Simulation summary

According to HSE06 on r2SCAN geometries, a Zn atom (bonded to 4 O; 2.30 Å from the defect) at interstitial H (charge +1; as a hydroxyl; nearest metals Zn at 2.3 Å, Zn at 2.5 Å, Ga at 2.5 Å, In at 2.9 Å and Ga at 3.0 Å) in amorphous InGaZnO_x (In/Ga/Zn molar ratio 1/1/2) (remark: such values missed their lab check; a learned potential made the glass; the sign means little, as η is near 1) has a zinc-67 quadrupolar coupling C_Q of 12.8 MHz. At the r²SCAN level, the C54 TiSi2(001) / 7.7 F atoms per nm² / bcc Mo(110) junction (listed from the bottom up, matched at 4:11 surface cells, strained by up to 2%, each crystal's close-packed rows turned from the last one's by 13°, with a the shortest axis and c the longest) (remark: an idealized interface; a lower structure may exist) shows a mean net Bader charge on interlayer F of -0.82 e, a minimum F-Si distance of 1.63 Å, a minimum F-Ti distance of 1.96 Å and a minimum F-Mo distance of 2.17 Å.